Q: What does r²SCAN give for Sr3Al2Si2 (space group Immm, orthorhombic)?
A: The unscreened intraband plasma energy is 2.33 eV, the minimum Drude plasma frequency over polarization directions is 0.74 eV, the first (lowest) plasmon energy is 0.72 eV, the onset of interband transitions is 0.69 eV, the energy width of the transparent range above the plasmon is 0.00 eV and the solar absorptance of an opaque sample is 60 %.

Q: What does r2SCAN+rVV10 give for Sn3As2Te2S4 (space group R-3m, rhombohedral)?
A: The DOS effective mass md* of the conduction band is 0.18 m_0, the effective DOS Nc (T = 300 K) is 1.9e+18 cm^-3, the energy separation to the next conduction band is 0.40 eV, the valence-band hole effective mass is 0.20 m_0, the density-of-states mass md* for holes is 0.96 m_0 and the Nv at 300 K is 2.4e+19 cm^-3.

Q: What does r2SCAN+U+rVV10 shifted to the HSE06 gap give for K2MnGeBr6 (space group R-3, rhombohedral)?
A: The direct absorption onset at α = 1 μm⁻¹ is 3.41 eV, the calculated onset–gap separation (E_onset − E_gap) is 0.25 eV, the direct absorption onset at α = 10 μm⁻¹ is 3.74 eV, the α at 589 nm (direct transitions only) is 0.00 per μm and the maximum theoretical PV efficiency for a 0.5-micrometer-thick absorber (direct absorption only) is 1.6 %.

Q: What does r²SCAN give for Ba2Pt4AuIn3 (space group P-4m2, tetragonal)?
A: The volume per atom is 24.1 Å3/atom.

Q: What does r²SCAN give for Ag5Al2 (space group C2/c, monoclinic)?
A: The ε2^inter(0.5 eV) is 88, the ε2^inter(0.75 eV) is 46, the ε2^inter(1 eV) is 33, the ε2^inter(1.25 eV) is 18, the ε2^inter(1.5 eV) is 12 and the ε2^inter(2 eV) is 10.

Task: estimate the r2SCAN+rVV10 result for Bi3TeS2 (space group P-3m1, trigonal).
Answer: Re εr at 633 nm wavelength 22 and ε″(633 nm) 16

Task: estimate the r2SCAN+rVV10 shifted to the HSE06 gap result for C16H15Br3S2 (space group P-1, triclinic).
Answer: direct absorption onset at α = 1 μm⁻¹ 3.41 eV, calculated onset–gap separation (E_onset − E_gap) 0.00 eV, direct absorption onset at α = 10 μm⁻¹ 3.45 eV, α at 589 nm (direct transitions only) 0.00 per μm and maximum theoretical PV efficiency for a 0.5-micrometer-thick absorber (direct absorption only) 1.7 %

Q: What does r²SCAN give for ordered Sn0.5Si3.5N5 (space group Pc, monoclinic)?
A: The mean net atomic charge of Sn from Bader analysis is 1.29 e, the mean net atomic charge of Si from Bader analysis is 3.20 e and the mean net atomic charge of N from Bader analysis is -2.37 e.

Q: What does r²SCAN give for YbBe2AsP (space group P3m1, trigonal)?
A: The shortest Be–P distance is 2.23 Å, the shortest Be–As distance is 2.29 Å and the shortest Yb–P distance is 2.82 Å.

Q: What does r²SCAN give for NaSm(SeO3)(SeO4) (space group P2_1/c, monoclinic) (remark: 4f levels left out)?
A: The formation energy relative to the convex hull is 0.0 meV per atom and the density is 4.85 g/cm³.

Task: estimate the r2SCAN+U result for BaAgCuF6 (space group C2, monoclinic).
Answer: Vzz(Ag) 22.5 ×10²¹ V/m², ηQ(Ag) 0.53, Vzz(Ba) -6.20 ×10²¹ V/m², ηQ(Ba) 0.44, Ba NQCC (absolute value) 35.4 MHz and highest nuclear quadrupole resonance frequency of barium 18.2 MHz

Task: estimate the r²SCAN result for Sc2FeAl3 (space group R-3m).
Answer: volume per atom 17.1 Å3/atom

Q: What does r2SCAN+rVV10 give for C14H20Co3N22O10 (space group P-1, triclinic)?
A: The heat of formation is -0.22 eV per atom.

Q: What does r2SCAN+rVV10 give for CsTl2VSe4 (space group I-42m)?
A: The formation energy relative to the convex hull is 15 meV per atom, the cohesive energy (E_coh) is 3.50 eV per atom, the density is 5.94 g/cm³ and the formation enthalpy with spin-orbit coupling is -0.817 eV per atom.

Q: What does r2SCAN+rVV10 give for Rb2NiAs2 (space group Cmcm)?
A: The electron effective mass along [100] is 0.15 m_0, the effective electron mass in the c direction is 0.86 m_0 and the electron effective mass along the b axis is 12 m_0.

Task: estimate the r2SCAN+rVV10 shifted to the HSE06 gap result for Na2DyBiSe4 (space group P2/m) (remark: 4f levels left out).
Answer: calculated onset–gap separation (E_onset − E_gap) 0.39 eV, direct absorption onset at α = 10 μm⁻¹ 3.11 eV, α at 589 nm (direct transitions only) 0.00 per μm and maximum theoretical PV efficiency for a 0.5-micrometer-thick absorber (direct absorption only) 8.8 %

Task: estimate the r²SCAN result for YNi4Cu (space group P-6m2, hexagonal).
Answer: unscreened intraband plasma energy 3.80 eV, minimum Drude plasma frequency over polarization directions 3.60 eV, first (lowest) plasmon energy 11.72 eV, −Re(ε)/Im(ε) at a wavelength of 633 nm 0.37, solar absorptance of an opaque sample 35 % and VLT (10 nm film) 23 %

Q: What does r²SCAN give for TiRh2Zn (space group P4/mmm)?
A: The volume-normalised absorption cross-section of a small spherical particle in water over 400–700 nm is 9.3 μm²/μm³ and the volume-normalised absorption cross-section of a small spherical particle in water over 700–1350 nm is 3.9 μm²/μm³.

Q: What does r²SCAN give for Ca4AuSn3 (space group P4/mmm, tetragonal)?
A: The spectral width of the indefinite-permittivity range is 0.00 eV and the interband ε2 averaged over 800–2500 nm is 24.

Q: What does r²SCAN give for Li7TaO6 (space group R3, rhombohedral)?
A: The elastic stiffness C15 is 11.4 GPa.

Q: What does r²SCAN give for MnFeCoSi (space group F-43m)?
A: The reflectance at 450 nm is 54 %, the reflectance at 550 nm is 57 %, the reflectance at 633 nm is 55 % and the reflectance at 650 nm is 54 %.

Q: What does r2SCAN+rVV10 give for Pb3Ge5Br16 (space group Cm, monoclinic)?
A: The mean net atomic charge of Pb from Bader analysis is 1.18 e, the mean net atomic charge of Ge from Bader analysis is 1.00 e and the mean net atomic charge of Br from Bader analysis is -0.53 e.

Task: estimate the r²SCAN result for Pd3Pt3Al2 (space group Pmmm, orthorhombic).
Answer: Vzz(Al) 0.16 ×10²¹ V/m², ηQ(Al) 0.86, Al NQCC (absolute value) 0.584 MHz and highest nuclear quadrupole resonance frequency of aluminum 0.158 MHz

Task: estimate the r²SCAN result for Ba2Au5Ga (space group I4mm).
Answer: wavelength at the reflectance minimum 630 nm and reflectivity at the dip 52 %